First-principles data

(2×1) reconstruction of clean Si(001), band of the antisymmetric Si-Cl stretch of Cl bonded to Si (one mode per cell) at the reacting site after the step SiH2Cl2(g) → SiHCl2* + H* (at the two atoms of one dimer (bare Si and bare C)), 2.4 nm² surface cell; r2SCAN+rVV10 (remark: the product may have lower forms); harm. freq. 557 1/cm
amorphous SiO2 with a surface OH density of 4.1 nm⁻², band of the C-H stretch of CH2 bonded to C and N (the higher in wavenumber of 2 such; one mode per cell) at the reacting site after the step O-H* + O-Hf(NEtMe)3* → (O)2Hf(NEtMe)2* + HNEtMe (earlier: Hf(NEtMe)4 binds at O-H and loses NEtMe as HNEtMe), 1.5 nm² surface cell; PBEsol (remark: such values missed their lab check in r2SCAN+rVV10; one small patch, and a learned potential made the glass; the product may have lower forms); harm. freq. 2975 1/cm